crystal & symmetry & theory & remark & ΔH_mix relative to CdIn2O4 (Fd-3m) and CdSc2O4 (Fd-3m) [meV per atom] \\
\hline
CdScInO4 & Imma, #74 & WC & doubtful: it includes the strain energy of another functional's geometry & 26.43 \\